DFT results

When InGa3Al2P6 (space group P3m1) is calculated with DFT-PBE, the elastic stiffness constant C13 is 33.81 GPa, the elastic stiffness constant C33 is 163.7 GPa, the elastic stiffness constant C44 is 35.95 GPa, the ν_VRH is 0.253 and the estimated Vickers hardness (empirical correlation) is 6.666 GPa.
We ran PET-OMat-S (machine-learned potential) on the (0001) surface of δ-Al3Ni2 (space group P-3m1) (4.9 Å film) and found that its surface energy per unit area is 1.58 J m⁻².
When anti-CdI2-type dititanium oxide (11-20) (thickness t = 4.5 Å) is calculated with MACE-MPA-0 (machine-learned potential), the surface energy per unit area is 1.79 J m⁻².
We ran DFT (LDA) on the (110) surface of AgAlTe2 (space group I-42d) (11.0 Å film) and found that its mean distance to the closest neighbouring atom is 2.601 Å, its film thickness (nucleus to nucleus) is 9.946 Å and its smallest interatomic separation is 2.508 Å.
We ran HSE06@PBE on a thin film exposing the (11-20) face of CdZnS2 (≈8-Å-thick layer, indices in the ordered crystal's lattice basis) and found that its calculated lowest direct band-gap energy E_dir is 3.217 eV.
When the (100) surface of Ag4TiS4 (space group I-42m) (8.8 Å film) is calculated with DFT-PBEsol, the mean distance to the closest neighbouring atom is 2.344 Å, the film thickness (nucleus to nucleus) is 9.227 Å and the smallest interatomic separation is 2.259 Å.
When Z phase (NbCrN) is calculated with WC, the density of states within about 0.4 eV of the Fermi energy is 0.372 states/eV per atom.
When HfSnGe2O8 (space group I-4) is calculated with DFT-PBE, the length of lattice vector a is 4.879 Å and the unit cell dimension c is 10.77 Å.
We ran DFT-r2SCAN on a neutral Y vacancy (V_Y) in yttrium zirconate pyrochlore (44-atom simulation cell, with respect to the elemental phases) and found that its E_f is 15.19 eV.
When AuCu3-type LuPd3 (111) (thickness t = 9.3 Å) is calculated with DFT-PBE (remark: doubtful: it includes the strain energy of another functional's geometry), the surface energy per unit area is 1.40 J m⁻².
When cubic cadmium selenide (110) (space group F-43m) (thickness t = 8.8 Å) is calculated with DFT-PBE, the mean distance to the closest neighbouring atom is 2.631 Å, the film thickness (nucleus to nucleus) is 7.001 Å and the smallest interatomic separation is 2.623 Å.
We ran MACE-MPA-0 (machine-learned potential) on PdNi (space group P-6m2) (remark: without LO-TO splitting) and found that its highest phonon wavenumber at q = 0 (without LO–TO splitting) is 248 cm^-1.
When substitutional Mo on the W site (Mo_W) in WTiSi2 (space group P-6m2) (1/9 substitution) is calculated with DFT-PBE, the length of lattice vector a is 2.963 Å, the unit cell dimension c is 7.888 Å, the ⟨d⟩ from the doped site to its 6 NNs is 2.568 Å and the volume change per atom is -0.016 %.
When GaP (F-43m) is measured, the formation enthalpy is -24.4 kcal/mol (sphalerite, 298 K, dissociation pressure). When gallium phosphide is calculated with PET-OMAD-S (machine-learned potential), the ΔHf is -0.40 eV/atom.
We ran DFT-r2SCAN on CoPtNi (11-20) (space group P3m1) (thickness t = 6.6 Å) and found that its total magnetic moment per atom is 1.09 μB per atom.
We ran DFT-PBE on InGaAl2As2Sb2 (space group Fmm2) and found that its mean separation ⟨d⟩ between indium and its 4 closest neighbors is 2.756 Å.